Simulation summary

[PET-OMat-S (machine-learned potential)] FeVF6 (Fm-3m) (remark: not the ground state): volume = 15.1 Å³ per atom
[PET-OMat-S (machine-learned potential)] ZrTaTi2Ge2 (P4mm) (remark: without LO-TO splitting): highest zone-center phonon = 336 cm⁻¹
[r2SCAN] SrNi2B2N (I4/mmm), same cell size and shape as SrRh2B2N: density of states within about 0.2 eV of the Fermi level = 0.536 states/eV per atom, Drude plasma energy (mean over directions) = 4.370 eV, Drude plasma energy (in the basal plane) = 4.610 eV, Drude plasma energy (along c) = 3.846 eV, resistivity times mean free path, ρλ (mean over directions) = 11.14 10⁻¹⁶ Ω m², resistivity times mean free path, ρλ (in the basal plane) = 9.877 10⁻¹⁶ Ω m²
[PBEsol] TiSi (Cmcm): density of states within about 0.2 eV of the Fermi level = 0.377 states/eV per atom, mean Fermi velocity = 3.359 10⁵ m/s, shear modulus (Hill average) = 97.00 GPa, Young's modulus (Hill average) = 240.8 GPa, Poisson's ratio (Hill average) = 0.241, longitudinal speed of sound in a polycrystal = 8.088 km/s; vs experimental value: TiSi (Pnma): Young's modulus = 214.84 GPa
[r2SCAN] Nb2Cr3Mo (R-3m), +0.5% biaxial strain in the (0001) plane: lowest optical phonon at the zone centre (negative if imaginary) = 159.9 cm⁻¹
[PBEsol] Nb6CN5 (P-3m1): elastic constant C33 = 474.0 GPa, elastic constant C44 = 214.3 GPa, Poisson's ratio (Hill average) = 0.288, longitudinal speed of sound in a polycrystal = 8.039 km/s, transverse speed of sound in a polycrystal = 4.384 km/s, elastic Debye temperature = 662.6 K
[EAM (force field)] TaPd2Ni (P4/mmm), -2.4% isotropic strain within the (001) plane (remark: doubtful: it relaxed to a cell whose proportions differ from the given one's by over 8%): volume = 14.4 Å³ per atom
[r2SCAN] LaAu2GeSi (I4mm): computed band gap = 0.00 eV
[OFR2] Nb5V3Au4 (P1) (remark: doubtful: it includes the strain energy of another functional's geometry): energy of mixing from V2Au and Nb2Au in the C2/m structure = 17.75 meV/atom
[r2SCAN+SOC] Cu2CdPbS2Se2 (C2), +2.4% shear strain between [010] and [100]: density of states within about 0.2 eV of the Fermi level = 0.213 states/eV per atom
[r2SCAN] ZnHfN2 (I-42d), +0.8% biaxial strain in the (001) plane (remark: without LO-TO splitting): highest zone-center phonon = 748 cm⁻¹
[HISS] TaNb3Mo4 (Pmmm), -0.8% uniaxial strain along [010]: volume = 16.4 Å³ per atom
[PBEsol] ZrAgZn (P-6m2): volume = 17.2 Å³ per atom
[PBEsol] AuAlSe2 (C2/m): mean electronic relative permittivity = 8.798, long-wavelength refractive index (mean over directions) = 2.966
[PET-MAD-S 1.6 (machine-learned potential)] Pb5SSeTe3 (R3m): formation energy = -0.58 eV per atom
[PBEsol] L12 HfPt3: density of states within about 0.4 eV of the Fermi level = 0.120 states/eV per atom, highest zone-centre vibration of the computed cell = 192.2 cm⁻¹